Task: estimate the r²SCAN+rVV10 result for tetragonal MnNiSe2 (No. 123).
Answer: σ_abs/V for a small spherical nanoparticle in water at λ = 400–700 nm 13 μm²/μm³ and σ_abs/V for a small spherical nanoparticle in water at λ = 700–1350 nm 3.0 μm²/μm³

Q: What does r2SCAN give for Ba4MgRe2O12 (R3m)?
A: The density-of-states mass of conduction electrons is 5.3 mₑ, the Nc at 300 K is 3.1e+20 cm⁻³, the energy separation between the two lowest conduction bands is 0.03 eV, the hole effective mass mh* is 5.4 mₑ, the mh* (DOS) is 4.5 mₑ and the VB effective density of states at 300 K is 2.4e+20 cm⁻³.

Q: What does r²SCAN+U give for Ba2FeSnO6 (P4/mmm)?
A: The modulus of rigidity (G) is 97.0 GPa, the E is 240 GPa, the Poisson's ratio ν is 0.24, the calculated density is 6.81 g/cm³, the modulus of hydrostatic compression is 153 GPa and the A^U is 0.05.

Q: What does r2SCAN give for Ca3C3Br2 (Cmcm)?
A: The me* is 0.64 mₑ.

Q: What does r²SCAN+rVV10 give for orthorhombic AsPO4 (No. 62)?
A: The Bader volume averaged over As sites is 14.9 Å^3, the Bader volume averaged over P sites is 2.8 Å^3 and the Bader volume averaged over O sites is 14.2 Å^3.

Q: What does r2SCAN give for Ta13Sn3 (Amm2)?
A: The ħω_p is 3.09 eV, the vF,rms is 3.12 ×10⁵ m/s, the ρ·λ is 17.7 ×10⁻¹⁶ Ω m², the plasma frequency along the direction where it is lowest is 2.91 eV, the largest principal plasma frequency is 3.25 eV and the resistivity × MFP along the best axis is 16.6 ×10⁻¹⁶ Ω m².

Task: estimate the HSE06 result for monoclinic IrFeLi4O6 (No. 5).
Answer: maximum absolute local magnetic moment on Fe (atomic-sphere integration) 4.00 Bohr magnetons and maximum absolute local magnetic moment on Ir (atomic-sphere integration) 0.90 Bohr magnetons

Q: What does r²SCAN+rVV10 give for triclinic C20H11Cl2F3N4 (No. 2)?
A: The number of 2p electrons per carbon atom in filled states is 2.6, the centroid of the occupied C 2p PDOS (E_VBM = 0) is -5.35 eV, the number of 1s electrons per hydrogen atom in filled states is 0.7, the centroid of the occupied H 1s PDOS (E_VBM = 0) is -6.21 eV, the number of 2p electrons per nitrogen atom in filled states is 3.2 and the centroid of the occupied N 2p PDOS (E_VBM = 0) is -4.31 eV.